Simulation summary

Calculations on potassium hafnium sulfide (K2Hf2S5) (C2/m) (wavelength: 850, thickness: 1000, diameter: 20, bias: 1, gap: HSE06, bands: hse06) with a photodiode's simulation (drift-diffusion, with HSE06's gap and carriers and r2SCAN+rVV10's spectrum) yield a photodiode quantum efficiency (QE) at 850 nm of 0.00 % and an efficiency-bandwidth product of 0.00 GHz.
Calculations on Ag3NSeO3 (R3c) with the Bethe-Salpeter equation (on r2SCAN's bands) yield a BSE binding energy of the lowest singlet exciton of 0.200 eV, a singlet–triplet exchange splitting of the lowest exciton of 50.3 meV and an energy difference ΔE between the first non-dark singlet state and the lowest singlet state of 0.000 meV.